Computed values

With r²SCAN and r²SCAN+rVV10, we obtain for Sr2ZnAsP (Cmc21) a largest electro-optic tensor element rij of 0.84 pm/V, a (n³r)_max of 21.3 pm/V and a maximum n³r/ε with ε along the applied field of 1.26 pm/V.
With r2SCAN, we obtain for Pb3Zr2TiO9 (Cm) a largest electro-optic tensor element rij of 15.3 pm/V, a (n³r)_max of 197 pm/V and a maximum n³r/ε with ε along the applied field of 6.27 pm/V.
Calculations on monoclinic ordered K₀.₅Li₀.₅NH₂SO₃ (P2₁, monoclinic) with r2SCAN yield a largest electro-optic tensor element rij of 0.99 pm/V, a (n³r)_max of 3.34 pm/V and a maximum n³r/ε with ε along the applied field of 0.70 pm/V.
Calculations on MgInAlS4 (I-4) with r2SCAN yield a largest electro-optic tensor element rij of 2.77 pm/V, a (n³r)_max of 26.3 pm/V and a maximum n³r/ε with ε along the applied field of 3.54 pm/V.
With r2SCAN, we obtain for hexagonal AgAuAl₂O₄ (P6̄m2, hexagonal) a largest electro-optic tensor element rij of 0.11 pm/V, a (n³r)_max of 2.14 pm/V and a maximum n³r/ε with ε along the applied field of 0.18 pm/V.
Calculations on rhombohedral CdAlSbTe (R3m, rhombohedral) with r²SCAN and r²SCAN+rVV10 yield a largest electro-optic tensor element rij of 3.84 pm/V, a (n³r)_max of 104 pm/V and a maximum n³r/ε with ε along the applied field of 9.22 pm/V.
Calculations on tetragonal Hf₂ZrGeO₈ (I4̄2m, tetragonal) with r2SCAN yield a largest electro-optic tensor element rij of 1.74 pm/V, a (n³r)_max of 17.0 pm/V and a maximum n³r/ε with ε along the applied field of 0.72 pm/V.
With r²SCAN and r²SCAN+rVV10, we obtain for tetragonal AgCu₂NbSe₄ (P4̄2m, tetragonal) a largest electro-optic tensor element rij of 0.62 pm/V, a (n³r)_max of 10.4 pm/V and a maximum n³r/ε with ε along the applied field of 1.52 pm/V.
With r²SCAN and r²SCAN+rVV10, we obtain for rhombohedral ordered Mg₀.₅Zn₀.₅Te₀.₅Se₀.₅ (R3m, rhombohedral) a largest electro-optic tensor element rij of 2.40 pm/V, a (n³r)_max of 34.8 pm/V and a maximum n³r/ε with ε along the applied field of 4.14 pm/V.
With r2SCAN, we obtain for rhombohedral YBiO₃ (R3c, rhombohedral) a largest electro-optic tensor element rij of 18.7 pm/V, a (n³r)_max of 201 pm/V and a maximum n³r/ε with ε along the applied field of 8.67 pm/V.
With r2SCAN, we obtain for orthorhombic Ca₂TaN₃ (Cmc2₁, orthorhombic) a largest electro-optic tensor element rij of 1.28 pm/V, a (n³r)_max of 14.1 pm/V and a maximum n³r/ε with ε along the applied field of 1.50 pm/V.
With r2SCAN, we obtain for tetragonal ordered Ba₀.₂₅Sr₂.₇₅AlO₄F (P422, tetragonal) a largest electro-optic tensor element rij of 0.19 pm/V, a (n³r)_max of 1.10 pm/V and a maximum n³r/ε with ε along the applied field of 0.06 pm/V.
Calculations on tetragonal GaHfSbO₆ (P4₂nm, tetragonal) with r2SCAN yield a largest electro-optic tensor element rij of 0.72 pm/V, a (n³r)_max of 6.77 pm/V and a maximum n³r/ε with ε along the applied field of 0.47 pm/V.
Calculations on tetragonal ordered CdSn₀.₅Si₀.₅P₂ (I4̄, tetragonal) with r2SCAN yield a largest electro-optic tensor element rij of 4.41 pm/V, a (n³r)_max of 141 pm/V and a maximum n³r/ε with ε along the applied field of 11.0 pm/V.
Calculations on trigonal BaZnSnF₆ (P3, trigonal) with r2SCAN yield a largest electro-optic tensor element rij of 12.6 pm/V, a (n³r)_max of 58.8 pm/V and a maximum n³r/ε with ε along the applied field of 1.96 pm/V.
Calculations on SrCaZnAsP (Cmc21) with r2SCAN yield a largest electro-optic tensor element rij of 0.86 pm/V, a (n³r)_max of 21.4 pm/V and a maximum n³r/ε with ε along the applied field of 1.25 pm/V.